Calculated properties

* CrLiNaO<sub>4</sub> (#63): DFT-r2SCAN formation energy from the elements -2.09 eV atom⁻¹
* AuCuPd<sub>4</sub>Eu<sub>2</sub> (#123): DFT-r2SCAN formation energy from the elements -0.52 eV atom⁻¹
* PbThLi<sub>2</sub> (#225): DFT-r2SCAN formation energy from the elements -0.14 eV atom⁻¹
* PdHgRb<sub>2</sub>F<sub>6</sub> (#225): DFT-r2SCAN formation energy from the elements -2.14 eV atom⁻¹
* TiHg<sub>2</sub>NaF<sub>6</sub> (#2): r2SCAN+U formation energy from the elements -2.71 eV atom⁻¹
* Na5IO6 (C2/m): DFT-r2SCAN formation energy from the elements -1.46 eV atom⁻¹
* ordered Cs<sub>0.5</sub>Na<sub>0.5</sub>RuO<sub>3</sub> (#162): r2SCAN+rVV10 formation energy from the elements -1.42 eV atom⁻¹
* K<sub>2</sub>Fe<sub>2</sub>O<sub>9</sub>As<sub>2</sub> (#2): r2SCAN+U formation energy from the elements -1.70 eV atom⁻¹